Calculated properties

Calculations on osmium oxypentafluoride [Pna2₁] with r²SCAN+rVV10 yield an EFG V_zz (O) of -8.58 ×10²¹ V/m², an asymmetry parameter η of the O EFG tensor of 0.01, a modulus of the oxygen nuclear quadrupole coupling e²Qq/h of 5.31 MHz and a highest pure quadrupole resonance frequency of oxygen of 1.59 MHz.

Calculations on Cs2Cu3AcF12 [R-3m] with r²SCAN yield an EFG V_zz (Cs) of -1.69 ×10²¹ V/m², an asymmetry parameter η of the Cs EFG tensor of 0.00, a modulus of the cesium nuclear quadrupole coupling e²Qq/h of 0.140 MHz, a highest pure quadrupole resonance frequency of cesium of 0.030 MHz, an EFG V_zz (Cu) of 14.2 ×10²¹ V/m² and an asymmetry parameter η of the Cu EFG tensor of 0.08.

With r²SCAN, we obtain for La2ZnScS5 [Cmc21] an EFG V_zz (Zn) of 7.28 ×10²¹ V/m², an asymmetry parameter η of the Zn EFG tensor of 0.06, a modulus of the zinc nuclear quadrupole coupling e²Qq/h of 21.5 MHz, a highest pure quadrupole resonance frequency of zinc of 6.44 MHz, an EFG V_zz (Sc) of 0.41 ×10²¹ V/m² and an asymmetry parameter η of the Sc EFG tensor of 0.65.

With r²SCAN, we obtain for Ag₅Au₅In [P1̄] an EFG V_zz (In) of 17.3 ×10²¹ V/m², an asymmetry parameter η of the In EFG tensor of 0.64, a modulus of the indium nuclear quadrupole coupling e²Qq/h of 324 MHz and a highest pure quadrupole resonance frequency of indium of 52.1 MHz.

With r²SCAN, we obtain for Y₃MgRh₄ [R3̄m] an EFG V_zz (Mg) of -0.18 ×10²¹ V/m², an asymmetry parameter η of the Mg EFG tensor of 0.00, a modulus of the magnesium nuclear quadrupole coupling e²Qq/h of 0.857 MHz and a highest pure quadrupole resonance frequency of magnesium of 0.257 MHz.

Calculations on Li₂PbGeTe₄ [Cm] with r²SCAN+rVV10 yield an EFG V_zz (Ge) of 1.08 ×10²¹ V/m², an asymmetry parameter η of the Ge EFG tensor of 0.84, a modulus of the germanium nuclear quadrupole coupling e²Qq/h of 5.12 MHz and a highest pure quadrupole resonance frequency of germanium of 0.804 MHz.

Calculations on LaCePd₆ [P4/mmm] with r²SCAN yield an EFG V_zz (La) of -0.52 ×10²¹ V/m², an asymmetry parameter η of the La EFG tensor of 0.00, a modulus of the lanthanum nuclear quadrupole coupling e²Qq/h of 2.57 MHz and a highest pure quadrupole resonance frequency of lanthanum of 0.551 MHz.

With r²SCAN, we obtain for MgRh3In2 [P4/mmm] an EFG V_zz (Mg) of 0.25 ×10²¹ V/m², an asymmetry parameter η of the Mg EFG tensor of 0.00, a modulus of the magnesium nuclear quadrupole coupling e²Qq/h of 1.19 MHz, a highest pure quadrupole resonance frequency of magnesium of 0.356 MHz, an EFG V_zz (In) of -1.21 ×10²¹ V/m² and an asymmetry parameter η of the In EFG tensor of 0.00.

With r²SCAN+rVV10, we obtain for TlAg₂AsCl₆ [R3] an EFG V_zz (Tl) of 2.05 ×10²¹ V/m², an asymmetry parameter η of the Tl EFG tensor of 0.00, an EFG V_zz (As) of -1.53 ×10²¹ V/m², an asymmetry parameter η of the As EFG tensor of 0.00, a modulus of the arsenic nuclear quadrupole coupling e²Qq/h of 11.5 MHz and a highest pure quadrupole resonance frequency of arsenic of 5.75 MHz.

Calculations on CeAgPa₂O₈ [F222] with r²SCAN yield an EFG V_zz (Ag) of -9.48 ×10²¹ V/m² and an asymmetry parameter η of the Ag EFG tensor of 0.81.

Calculations on C₁₂H₁₀Br₂CdN₄S₂ [C2/c] with r²SCAN+rVV10 yield an EFG V_zz (Cd) of 4.99 ×10²¹ V/m², an asymmetry parameter η of the Cd EFG tensor of 0.96, an EFG V_zz (S) of 21.1 ×10²¹ V/m², an asymmetry parameter η of the S EFG tensor of 0.34, a modulus of the sulfur nuclear quadrupole coupling e²Qq/h of 35.5 MHz and a highest pure quadrupole resonance frequency of sulfur of 18.1 MHz.

Calculations on Ga2SeO6 [P42/mnm] with r²SCAN yield an EFG V_zz (Ga) of -1.90 ×10²¹ V/m², an asymmetry parameter η of the Ga EFG tensor of 0.23, a modulus of the gallium nuclear quadrupole coupling e²Qq/h of 7.84 MHz, a highest pure quadrupole resonance frequency of gallium of 3.95 MHz, an EFG V_zz (Se) of 3.68 ×10²¹ V/m² and an asymmetry parameter η of the Se EFG tensor of 0.01.

Calculations on Zr₂Co₂Sn [Cmmm] with r²SCAN yield an EFG V_zz (Zr) of -4.68 ×10²¹ V/m², an asymmetry parameter η of the Zr EFG tensor of 0.05, a modulus of the zirconium nuclear quadrupole coupling e²Qq/h of 19.9 MHz, a highest pure quadrupole resonance frequency of zirconium of 5.97 MHz, an EFG V_zz (Co) of 4.32 ×10²¹ V/m² and an asymmetry parameter η of the Co EFG tensor of 0.91.

With r²SCAN, we obtain for LaAu₂Zn₆ [P4/mmm] an EFG V_zz (La) of 8.41 ×10²¹ V/m², an asymmetry parameter η of the La EFG tensor of 0.00, a modulus of the lanthanum nuclear quadrupole coupling e²Qq/h of 41.9 MHz and a highest pure quadrupole resonance frequency of lanthanum of 8.97 MHz.

Calculations on PbMn₅Cl₁₂ [C2/m] with r²SCAN+U+rVV10 yield an EFG V_zz (Pb) of 8.59 ×10²¹ V/m² and an asymmetry parameter η of the Pb EFG tensor of 0.01.

Calculations on GdCdTiSbO7 [Imma] with r²SCAN yield an EFG V_zz (Ti) of -2.67 ×10²¹ V/m², an asymmetry parameter η of the Ti EFG tensor of 0.92, a modulus of the titanium nuclear quadrupole coupling e²Qq/h of 15.9 MHz, a highest pure quadrupole resonance frequency of titanium of 3.10 MHz, an EFG V_zz (Sb) of 7.50 ×10²¹ V/m² and an asymmetry parameter η of the Sb EFG tensor of 0.56.

Calculations on ScCuAu₄Zn₂ [R3̄m] with r²SCAN yield an EFG V_zz (Sc) of -0.32 ×10²¹ V/m², an asymmetry parameter η of the Sc EFG tensor of 0.00, a modulus of the scandium nuclear quadrupole coupling e²Qq/h of 1.71 MHz, a highest pure quadrupole resonance frequency of scandium of 0.366 MHz, an EFG V_zz (Cu) of 0.52 ×10²¹ V/m² and an asymmetry parameter η of the Cu EFG tensor of 0.00.

With r²SCAN, we obtain for CuInO₃ [R3m] an EFG V_zz (Cu) of 13.5 ×10²¹ V/m², an asymmetry parameter η of the Cu EFG tensor of 0.00, a modulus of the copper nuclear quadrupole coupling e²Qq/h of 72.0 MHz, a highest pure quadrupole resonance frequency of copper of 36.0 MHz, an EFG V_zz (In) of 9.67 ×10²¹ V/m² and an asymmetry parameter η of the In EFG tensor of 0.00.

Calculations on BaLa₇Mg₅Nb₃O₂₄ [P1] with r²SCAN yield an EFG V_zz (Ba) of -8.41 ×10²¹ V/m², an asymmetry parameter η of the Ba EFG tensor of 0.67, a modulus of the barium nuclear quadrupole coupling e²Qq/h of 48.0 MHz and a highest pure quadrupole resonance frequency of barium of 25.7 MHz.

Calculations on Ti4BTe2 [I4/m] with r²SCAN yield an EFG V_zz (B) of 0.31 ×10²¹ V/m², an asymmetry parameter η of the B EFG tensor of 0.00, a modulus of the boron nuclear quadrupole coupling e²Qq/h of 0.304 MHz, a highest pure quadrupole resonance frequency of boron of 0.152 MHz, an EFG V_zz (Te) of -15.3 ×10²¹ V/m² and an asymmetry parameter η of the Te EFG tensor of 0.33.

Calculations on LiPdCd [P3m1] with r²SCAN yield an EFG V_zz (Li) of 0.12 ×10²¹ V/m², an asymmetry parameter η of the Li EFG tensor of 0.00, a modulus of the lithium nuclear quadrupole coupling e²Qq/h of 0.113 MHz, a highest pure quadrupole resonance frequency of lithium of 0.056 MHz, an EFG V_zz (Pd) of -7.90 ×10²¹ V/m² and an asymmetry parameter η of the Pd EFG tensor of 0.00.

With r²SCAN+rVV10, we obtain for ordered Sn₀.₇₅Ge₀.₂₅S [Pm] an EFG V_zz (Ge) of -8.64 ×10²¹ V/m², an asymmetry parameter η of the Ge EFG tensor of 0.27, a modulus of the germanium nuclear quadrupole coupling e²Qq/h of 40.9 MHz and a highest pure quadrupole resonance frequency of germanium of 6.78 MHz.

With r²SCAN+rVV10, we obtain for C11H12Cl4CuN2 [C2/c] an EFG V_zz (N) of -2.80 ×10²¹ V/m², an asymmetry parameter η of the N EFG tensor of 0.30, a modulus of the nitrogen nuclear quadrupole coupling e²Qq/h of 1.38 MHz, a highest pure quadrupole resonance frequency of nitrogen of 1.14 MHz, an EFG V_zz (Cu) of -14.1 ×10²¹ V/m² and an asymmetry parameter η of the Cu EFG tensor of 0.00.

Calculations on CsLuS2 [P63/mmc] with r²SCAN+rVV10 yield an EFG V_zz (Cs) of -19.8 ×10²¹ V/m², an asymmetry parameter η of the Cs EFG tensor of 0.00, a modulus of the cesium nuclear quadrupole coupling e²Qq/h of 1.64 MHz, a highest pure quadrupole resonance frequency of cesium of 0.352 MHz, an EFG V_zz (Lu) of 4.74 ×10²¹ V/m² and an asymmetry parameter η of the Lu EFG tensor of 0.00.

Calculations on Sc₈Co₂In [C2/m] with r²SCAN yield an EFG V_zz (Co) of 4.63 ×10²¹ V/m², an asymmetry parameter η of the Co EFG tensor of 0.45, a modulus of the cobalt nuclear quadrupole coupling e²Qq/h of 47.1 MHz, a highest pure quadrupole resonance frequency of cobalt of 9.87 MHz, an EFG V_zz (In) of 3.65 ×10²¹ V/m² and an asymmetry parameter η of the In EFG tensor of 0.26.

Calculations on K₂CaNiF₆ [Fm3̄m] with r²SCAN+U yield an EFG V_zz (K) of 0.00 ×10²¹ V/m², an EFG V_zz (Ca) of 0.00 ×10²¹ V/m², an EFG V_zz (Ni) of 0.00 ×10²¹ V/m², an EFG V_zz (F) of 5.04 ×10²¹ V/m² and an asymmetry parameter η of the F EFG tensor of 0.00.

Calculations on ordered K₀.₅Na₀.₅NbO₃ [Pm] with r²SCAN yield an EFG V_zz (K) of -0.131 ×10²¹ V/m², an asymmetry parameter η of the K EFG tensor of 0.05, a modulus of the potassium nuclear quadrupole coupling e²Qq/h of 0.191 MHz, a highest pure quadrupole resonance frequency of potassium of 0.096 MHz, an EFG V_zz (Na) of 0.181 ×10²¹ V/m² and an asymmetry parameter η of the Na EFG tensor of 0.00.

Calculations on La₆PdAu [I4/mmm] with r²SCAN yield an EFG V_zz (Pd) of -6.23 ×10²¹ V/m², an asymmetry parameter η of the Pd EFG tensor of 0.00, a modulus of the palladium nuclear quadrupole coupling e²Qq/h of 99.5 MHz and a highest pure quadrupole resonance frequency of palladium of 29.8 MHz.

With r²SCAN, we obtain for NiSn [P63/mmc] an EFG V_zz (Ni) of -3.09 ×10²¹ V/m², an asymmetry parameter η of the Ni EFG tensor of 0.00, a modulus of the nickel nuclear quadrupole coupling e²Qq/h of 12.1 MHz, a highest pure quadrupole resonance frequency of nickel of 6.06 MHz, an EFG V_zz (Sn) of 9.07 ×10²¹ V/m² and an asymmetry parameter η of the Sn EFG tensor of 0.00.

Calculations on TiNb₃Ga₂C₂ [P3m1] with r²SCAN yield an EFG V_zz (Ti) of 1.68 ×10²¹ V/m², an asymmetry parameter η of the Ti EFG tensor of 0.00, a modulus of the titanium nuclear quadrupole coupling e²Qq/h of 10.0 MHz and a highest pure quadrupole resonance frequency of titanium of 2.15 MHz.

Calculations on La₉Ru₂Ir₄ [P3̄c1] with r²SCAN yield an EFG V_zz (Ru) of -6.54 ×10²¹ V/m², an asymmetry parameter η of the Ru EFG tensor of 0.00, a modulus of the ruthenium nuclear quadrupole coupling e²Qq/h of 72.7 MHz and a highest pure quadrupole resonance frequency of ruthenium of 21.8 MHz.

With r²SCAN, we obtain for SrCuIn5 [P4/mmm] an EFG V_zz (Sr) of 1.54 ×10²¹ V/m², an asymmetry parameter η of the Sr EFG tensor of 0.00, a modulus of the strontium nuclear quadrupole coupling e²Qq/h of 11.4 MHz, a highest pure quadrupole resonance frequency of strontium of 1.89 MHz, an EFG V_zz (Cu) of -0.27 ×10²¹ V/m² and an asymmetry parameter η of the Cu EFG tensor of 0.00.